the reaction CHCHC* → CCHC* + H* on Ru(0001)
functional: optB88-vdW//rev-vdW-DF2
remark: the same calculation in rev-vdW-DF2 missed its lab check
Ea from the adsorbed reactant: 0.73 eV